First-principles data

Compound	Symmetry	Theory	Formation energy from the elements [eV per atom]
Sr2Te3Se3	Cm	PBEsol	-0.96